When Hf(OiPr)4 adsorbed on amorphous SiO2 with 4.1 F per nm² (coverage 0.69 per nm², intact) is calculated with r2SCAN+rVV10 (remark: one small patch, and a learned potential made the glass; the surface is metastable, as it has a lower form), the length of the shortest adsorbate-to-surface Hf-F bond is 2.11 Å, the length of the shortest adsorbate-to-surface O-Si bond is 1.70 Å, the largest adsorption-induced change in Hf-O bond length is 0.323 Å, the largest adsorption-induced change in C-O bond length is 0.072 Å and the largest change in C-C bond length on adsorption is -0.011 Å. When an O atom (bonded to 2 In and 2 Zn at 1.95 to 2.24 Å) in amorphous phase of In-Ga-Zn-O with 5:1:6 cation stoichiometry (defect-free, melt-quenched sample 3) is calculated with r2SCAN (remark: such values missed their lab check; a learned potential made the glass), the C_Q(¹⁷O) is -1.07 MHz and the asymmetry parameter η of the electric field gradient tensor is 0.47. When gaseous TaCl4(NMe2) (name: tetrachloro(dimethylamido)tantalum) is calculated with ωB97X-D3(BJ), the minimum center–ligand bond length r(Ta–Cl) is 2.310 Å, the longest Ta–Cl distance from the central atom to a ligand is 2.338 Å, the internuclear separation R(Ta–N) is 1.900 Å, the smallest Cl–Ta–Cl bond angle is 87 degrees, the max. bond angle Cl-Ta-Cl is 167 degrees and the smallest Cl–Ta–N valence angle is 96 degrees. When Fe on Zr's site in monoclinic ZrO2 (space group P21/c) (charge +1, spin 5/2, about C1 symmetry, nucleus: O with 1 Fe at 2.07 Å and 3 Zr at 2.11 to 2.24 Å, 2.07 Å from the atom with the most spin) is calculated with HSE06, the atomic p spin population ρ_p (PAW sphere) is 0.093 electrons.